{"compound": "a-InGaZnO₄ (cooling rate 3 K/ps)", "system": "Zn atom (neighbours O at 2.02, 2.04, 2.10 and 2.11 Å; H at 1.76 Å; nearest metal Zn at 2.77 Å; 1.76 Å from the defect) at interstitial H (charge -1; as H on metal; nearest metals Zn at 1.8 Å, In at 2.0 Å, Zn at 2.1 Å, Ga at 3.1 Å and Ga at 3.4 Å)", "method": "LAK ΔSCF on r²SCAN geometries", "remark": "not checked against measurements; a learned potential made the glass; usually not the lowest form at this charge; includes a lasting rearrangement of the glass; without the cell's charged background, about 0.2 eV higher per unit of positive charge", "core-level Zn 2p binding-energy shift (relative to its element's mean in the defect-free film) [eV]": -0.05}
{"compound": "wurtzite ZnO", "space_group": "P63mc", "system": "As on Zn's site, charge +3, atom: Zn with 4 O at 1.92 to 2.24 Å, 3.4 Å from the defect", "method": "HSE06 ΔSCF on r²SCAN geometries", "remark": "such values missed their lab check, which had only other elements", "core-level Zn 2p binding-energy shift (relative to the perfect crystal) [eV]": 1.58}